Calculated properties

crystal; symmetry; case; method; result
chalcopyrite BeSiAs2(101) slab; -; terminated by a half-occupied layer of As, with Be beneath; DFT-r2SCAN; outward relaxation of surface As atoms relative to the slab center -0.14 Å
strontium rhodium oxide Sr2RhO3; Immm; (101) slab, Sr-terminated, with O beneath; DFT-r2SCAN; outward relaxation of surface Sr atoms relative to the slab center -0.24 Å
Nd4MgIr; F-43m; (110) surface, ending in Mg over Ir, 5 Nd and Nd6Mg2Ir2; DFT-r2SCAN; outward relaxation of surface Mg atoms relative to the slab center -0.09 Å
barium calcium palladium oxide Ba2CaPd3O6; Fmmm; (010) slab, terminated by a half-occupied layer of Ba, with Ba beneath; DFT-r2SCAN; outward relaxation of surface Ba atoms relative to the slab center -0.23 Å
U-Co compound UCo; I213; (110) slab, U-terminated, with UCo beneath; DFT-r2SCAN; outward relaxation of surface U atoms relative to the slab center -0.09 Å
rock-salt HgTe; Fm-3m; (100) surface, ending in HgTe over HgTe; r2SCAN+rVV10; "outward relaxation of surface Te atoms relative to the slab center 0.09 Å; outward relaxation of surface Hg atoms relative to the slab center -0.07 Å"
C10H4O4Pb(101) slab; P-1; O-terminated, with O and C beneath; r2SCAN+rVV10; outward relaxation of surface O atoms relative to the slab center -0.96 Å
chromium(111) slab; Pm-3n; terminated by a half-occupied layer of Cr, with Cr beneath; DFT-r2SCAN; outward relaxation of surface Cr atoms relative to the slab center -0.20 Å
BaGaSbO5(110) slab; C2/c; O-terminated, with Ba beneath; DFT-r2SCAN; outward relaxation of surface O atoms relative to the slab center -0.15 Å
thallium niobium vanadium chloride Tl2Nb6VCl18; R-3; (01-12) slab, Tl-terminated, with Cl beneath; r2SCAN+U; outward relaxation of surface Tl atoms relative to the slab center -0.28 Å
zirconium cobalt phosphide Zr4CoP; P4/mcc; (001) slab, terminated by a half-occupied layer of CoP, with 4 Zr beneath; DFT-r2SCAN; "outward relaxation of surface Co atoms relative to the slab center -0.17 Å; outward relaxation of surface P atoms relative to the slab center -0.34 Å"
ytterbium rhodium germanide YbRh2Ge2; I4/mmm; (101) slab, terminated by a half-occupied layer of Yb, with Rh beneath; DFT-r2SCAN; outward relaxation of surface Yb atoms relative to the slab center -0.30 Å
C7H12Li2O11S(1-10) slab; P-1; Li-terminated, with O and H beneath; r2SCAN+rVV10; outward relaxation of surface Li atoms relative to the slab center -0.42 Å
LaBiOSe2(001) slab; P4/nmm; Se-terminated, with Bi beneath; r2SCAN+rVV10; outward relaxation of surface Se atoms relative to the slab center 0.00 Å
Fe-Ga compound Fe2Ga3; P-3m1; (11-20) slab, Fe2Ga3-terminated, with Fe2Ga3 beneath; DFT-r2SCAN; outward relaxation of surface Fe atoms relative to the slab center -0.12 Å
aluminum tantalum nitride AlTa3N4; Pm-3m; (110) slab, terminated by a half-occupied layer of Ta2N2, with AlTaN2 beneath; DFT-r2SCAN; "outward relaxation of surface Ta atoms relative to the slab center -0.36 Å; outward relaxation of surface N atoms relative to the slab center -0.14 Å"
orthorhombic-I ZrO2; Pbca; (010) surface, ending in O over Zr, O and O; DFT-r2SCAN; outward relaxation of surface O atoms relative to the slab center -0.01 Å
C10H12Br4N2Pb(010) slab; C2/m; terminated by 2 H, with 2 C, C2H2, 2 C and N2H2Br2 beneath; r2SCAN+rVV10; outward relaxation of surface H atoms relative to the slab center -0.09 Å
cesium tetraiodomercurate(10-1) slab; P21/m; Cs-terminated, with I beneath; r2SCAN+rVV10; outward relaxation of surface Cs atoms relative to the slab center -0.18 Å
ordered Hg0.5Zn0.5Te(112) slab; P-4m2; Te-terminated, with HgZn beneath; r2SCAN+rVV10; outward relaxation of surface Te atoms relative to the slab center 0.23 Å
bismuth scandium sulfide Bi3ScS6; R-3; (11-20) slab, Bi-terminated, with S beneath; r2SCAN+rVV10; outward relaxation of surface Bi atoms relative to the slab center -0.25 Å
C5H10ErNO8; P21; (10-2) surface, ending in H (out of HO) over H, O (out of 3 O), H2N (out of H4NO), half a plane of C, CH, H, H (out of CHO), O (out of HO2), HO (out of HO2), CO (out of CHO), half a plane of C, H2O (out of H4NO), 2 O (out of 3 O), Er, C, O (out of HO) and HO; r2SCAN+rVV10; outward relaxation of surface H atoms relative to the slab center -0.31 Å
Co-Ir compound CoIr3; C2/m; (001) slab, terminated by a half-occupied layer of Co, with Ir beneath; DFT-r2SCAN; outward relaxation of surface Co atoms relative to the slab center -0.19 Å
cesium bismuth bromide CsBi2Br7; P-1; (001) slab, Br-terminated, with Br and Bi beneath; r2SCAN+rVV10; outward relaxation of surface Br atoms relative to the slab center 0.12 Å